With r2SCAN+rVV10, we obtain for the (101̄0) surface plane of hexagonal Pd₆Ge₂As [#189] (17.8 Å slab) a work function of 4.77 eV. Calculations on trigonal Ru₂CoAg [#156] with PBEsol+DMFT yield a calculated band gap of 0.00 eV.